DFT results

We ran harmonic transition-state theory on r2SCAN+rVV10//rev-vdW-DF2 on CH2C(CH2)CHO* dissociation to CH2C(CH2)CO* + H* at the (0001) surface of ruthenium (remark: the same calculation in rev-vdW-DF2 missed its lab check on barriers) and found that its log10 of the rate constant of the forward reaction in s⁻¹ at 200 °C is 11.5, its log10 of the rate constant of the forward reaction in s⁻¹ at 300 °C is 11.8, its log10 of the rate constant of the forward reaction in s⁻¹ at 400 °C is 12.0 and its lg(k_rev/s⁻¹) at 300 °C, site-normalised, unit coverages is 8.4.
When the reaction Mo(PF2)2(PF3)2* → Mo(PF2)2(PF3)* + PF3* on Mo(110) is calculated with harmonic transition-state theory on RPBE//rev-vdW-DF2 (remark: only an estimate, as no saddle converged), the log10 of the rate constant of the forward reaction in s⁻¹ at 200 °C is 6.2, the log10 of the rate constant of the forward reaction in s⁻¹ at 300 °C is 7.5 and the log10 of the rate constant of the forward reaction in s⁻¹ at 400 °C is 8.5.